Calculated properties

Within HSE12, B2 TiRu (Pm-3m) is found to have a calculated energy gap of 0.00 eV. In the lab, it shows a band gap of 0 eV (B2, a metal, no gap).
Within HSE, MgGa5 (P-62m, no. 189) is found to have a calculated energy gap of 0.00 eV.